According to PBE, LiBaGaF6 (P-31c) (+0.5% axial strain in the [0001] direction) has a mean transverse strain ε_trans of -0.165 %.
At the PBEsol level, Ta3Al3C5 (P63/mmc) (+0.5% axial strain in the [1-100] direction) shows a mean transverse strain ε_trans of -0.138 %.
According to PBEsol, ScTlMo2O8 (P-3m1) (+1.2% axial strain in the [0001] direction) has a mean transverse strain ε_trans of -0.171 %.
According to PBE, HZO (P-4m2) (+1.6% axial strain in the [001] direction) has a mean transverse strain ε_trans of -0.147 %.